When the gas-phase reaction BMe2Et → BMeEt + Me is calculated with a collision-limit estimate on ωB97M-V//PBE0-D3(BJ) (remark: not checked against measurements), the maximum possible log10 k∞ at 200 °C, k∞ in s⁻¹ is -29.6, the maximum possible log10 k∞ at 300 °C, k∞ in s⁻¹ is -21.1 and the maximum possible log10 k∞ at 400 °C, k∞ in s⁻¹ is -15.1. When the reaction O-H* + (O)2SiHCl* → (O)3SiH* + HCl (later ligand exchange; following O-H* + SiHCl3 → O-SiHCl2* + HCl and then O-H* + O-SiHCl2* → (O)2SiHCl* + HCl; the grafted Si is bonded to two O of the surface) on amorphous SiO2 with an areal OH density of 4.1 groups/nm² (1.45 nm² cell) is calculated with transition-state theory on ωB97M-V//r²SCAN+rVV10 with a CCSD(T) cluster correction (remark: r2SCAN+rVV10 missed its lab check on barriers; may be largely strain; one patch of a glass that a learned potential made), the lg(k/s⁻¹) at 100 °C is -17.0, the lg(k/s⁻¹) at 200 °C is -10.8, the lg(k/s⁻¹) at 300 °C is -6.7 and the lg(k/s⁻¹) at 400 °C is -3.9. We ran RPBE at r²SCAN's lattice on interstitial H in zinc-blende SiGe (F-43m) (an ordered alloy, charge -1, C3v symmetry) and found that its H–Si bond length at the defect (64-site supercell, single k-point) is 1.615 Å. When the reaction H2O* + O* → 2 OH* on Ni/Si-terminated NiSi(111) is calculated with harmonic transition-state theory on RPBE//rev-vdW-DF2, the log10(k_rev/s⁻¹) at 300 °C, per site at unit coverages is 2.7. When the reaction GaCl(g) → GaCl* (adsorption of a growth species) on clean (2×2)-reconstructed AlN(000-1) with aluminum adatoms (1.00 nm² cell) is calculated with RPBE//r²SCAN+rVV10 (remark: not checked against measurements; a bond of the slab itself opens), the energy change on adsorption ΔE is -0.68 eV. When the process CoClBr2(g) + e⁻ → CoBr2(g) + Cl⁺(g) + 2e⁻ is calculated with PBE0-D3(BJ)//ωB97X-D3(BJ) (remark: not checked against measurements), the Eth (thermochemical, 0 K) is 14.97 eV. When gaseous Al(OH) (name: hydroxoaluminium) is calculated with binary-encounter-Bethe (BEB) theory on Hartree-Fock orbitals with an ωB97M-V threshold (remark: not checked against measurements), the total electron-impact ionization cross section at 10 eV is 0.244 Å², the total electron-impact ionization cross section at 12 eV is 0.819 Å², the total electron-impact ionization cross section at 15 eV is 1.64 Å², the total electron-impact ionization cross section at 20 eV is 2.82 Å², the total electron-impact ionization cross section at 30 eV is 4.20 Å² and the total electron-impact ionization cross section at 50 eV is 5.03 Å². When the gas-phase dissociation GeMeBr⁺ → GeBr + CH3⁺ is calculated with ωB97M-V//ωB97X-D3(BJ) (remark: not checked against measurements), the dissociation energy (T = 0 K) is 3.76 eV. We ran PBE0-D3(BJ) on the gas-phase reaction IrH(PF3)4 + NH3 → Ir(NH2)(PF3)4 + H2 (remark: not checked against measurements; a lower saddle may have been missed; the barrier from the reactants' complex may be much higher) and found that its ΔH‡ (298 K), one step, relative to separated reactants is 335.9 kJ/mol and its ΔS^‡ of the elementary step at 298 K and 1 bar, vs. separated reactants is -87 J/(mol K). We ran ωB97X-D3(BJ) on gaseous AlMe⁺ (doublet, cation of: methylaluminium) and found that its zero-point vibrational energy (ZPVE) is 0.940 eV, its lowest harmonic vibrational frequency is 541 cm^-1 and its maximum harmonic wavenumber ν̃_max is 3171 cm^-1. We ran dielectric-dependent range-separated hybrid r²SCAN on a double sulfur vacancy on adjacent sites of one atomic plane in suspended monolayer 2H-WS2 (remark: such values missed their lab check) and found that its transition level ε(0/−) measured from the VBM is 2.15 eV, its transition level ε(0/−) measured down from the CBM is 0.78 eV and its ε(0/-1) − E_vac is -4.28 eV. We ran DFT-r2SCAN on N_O in low-density a-InGaZnO4 (5.53 g/cm³) (at an O site originally bonded to Zn at 1.84 Å, Zn at 1.87 Å, In at 2.11 Å) (remark: a learned potential made the glass; not checked against measurements, and a related check on crystals missed; a single hole may be bound too weakly; one site in one model; may include the glass's own relaxation) and found that its effective Hubbard correlation energy U of the defect is 0.23 eV.